Simulation summary

Q: What does RPBE give for an ordered alloy formed by replacing 1 out of every 16 Cu atoms with Mn in Cu (Fm-3m) (neutral Cu15Mn cell of symmetry Im-3m, in tension along [110], other stresses relaxed) (remark: not checked against measurements; earlier instabilities weren't tested)?
A: The ideal tensile strength (first maximum of the true stress) is 4.19 GPa, the engineering strain at the peak of the tensile stress–strain curve is 7.5 % and the change in ideal tensile strength relative to the pure host is -5.3 %.

Task: estimate the DFT-PBEsol result for an ordered alloy formed by replacing 1 out of every 16 Ru atoms with Y in Ru (P6_3/mmc) (neutral Ru15Y cell of symmetry P-6m2, in tension along [0001], other stresses relaxed) (remark: not checked against measurements; earlier instabilities weren't tested; the pure host has one before its peak).
Answer: ideal tensile strength (first maximum of the true stress) 31.2 GPa, engineering strain at the peak of the tensile stress–strain curve 15 % and change in ideal tensile strength relative to the pure host -34.6 %